crystal  symmetry  system  method  remark  result
La3PtAu3  C2/m  -  r2SCAN meta-GGA  -  electric field gradient (EFG) Vzz at platinum nuclei -32.0 ×10²¹ V/m²; asymmetry parameter of the electric field gradient at Pt 0.80
BiZrIrO6  No. 163  -  r2SCAN meta-GGA  -  Curie temperature 204 K; spin wave stiffness parameter Dsw 296 meV Å²; micromagnetic exchange stiffness 1.9 pJ/m
Cs3AuPb4  No. 59  -  r2SCAN meta-GGA  -  electric field gradient (EFG) Vzz at gold nuclei -37.9 ×10²¹ V/m²; asymmetry parameter of the electric field gradient at Au 0.10; abs(CQ) for Au 501 MHz; Au NQR frequency ν_NQR (highest line) 251 MHz
MgHg2Te3  No. 36  -  r²SCAN+rVV10  -  RMS atomic displacement (Mg, a axis, 298 K) 0.156 Å; root-mean-square displacement of magnesium atoms along b at 298 K 0.155 Å; √⟨u_c²⟩ of Mg at 298 K 0.153 Å; RMS atomic displacement (Hg, a axis, 298 K) 0.201 Å; root-mean-square displacement of mercury atoms along b at 298 K 0.205 Å; √⟨u_c²⟩ of Hg at 298 K 0.203 Å
IrSb2  No. 14  Te atom occupying a Sb lattice site, site 4e at 0.16 0.64 0.32  HSE06 hybrid DFT  further charges may be stable  (+/−) level relative to the valence band maximum 0.47 eV; (+/−) level's depth below the conduction band minimum 0.29 eV
Sc5CSe4  No. 87  -  r2SCAN meta-GGA  -  elastic constant C16 2.7 GPa
K3AuO2  P42/mnm  197Au Mössbauer spectrum  r2SCAN meta-GGA  -  Mössbauer quadrupole splitting of gold -6.31 mm/s; electric field gradient (EFG) Vzz at gold nuclei -59.5 ×10²¹ V/m²; asymmetry parameter of the electric field gradient at Au 0.03
CaEu(OH)2Cl2  No. 156  -  r²SCAN+SOC  -  MAE/V 1.02 MJ/m³; anisotropy energy E_ani 0.86 meV per magnetic atom; μ₀H_a 4.3 T; dimensionless magnetic hardness (κ) 1.88; theoretical maximum energy product 72 kJ/m³
K6Co3Cl14  P1  -  r²SCAN+U+rVV10 shifted to the HSE06 gap  -  theoretical excess of the optical onset over the energy gap 0.44 eV; energy at which direct absorption first reaches 10 per micrometre 2.75 eV; α_dir(589 nm) 2.6 per μm; ideal solar cell efficiency for a 0.5 μm thick absorber with direct absorption only 17.5 %
Y3Ga3Ge  No. 44  -  r2SCAN meta-GGA  -  magnetization M 0.00 μB per atom
Pd3S2  No. 155  -  r2SCAN meta-GGA  -  √⟨u²⟩ per Cartesian component for Pd at 298 K 0.089 Å; √⟨u²⟩ per Cartesian component for S at 298 K 0.084 Å
GeSe/PbBi2Te4 van der Waals heterostructure  -  -  r²SCAN+rVV10  unreliable, as it has next to no gap  interfacial dipole -0.002 eV